Task: estimate the HSE06 + transition-state theory with r2SCAN prefactors result for oxygen vacancy, low-density amorphous InGaZnO4, 5.24 g/cc (realization no. 4 of the 168-atom cell) (remark: a learned potential made the glass; not checked against measurements).
Answer: activation energy of the defect's diffusivity (charge +2, 100 to 400 °C) 1.70 eV and log10 of the diffusivity's Arrhenius prefactor in cm²/s (charge +2, 100 to 400 °C) -2.8

Task: estimate the rev-vdW-DF2 result for the decomposition of adsorbed BHN(C(CH3)(NCH(CH3)2))(CH(CH3)2) to adsorbed N,N'-diisopropylacetamidinate and adsorbed BH on Co(0001) (iPr-amd: N,N'-diisopropylacetamidinate) (remark: this method missed its lab check).
Answer: activation barrier from the adsorbed reactant 1.18 eV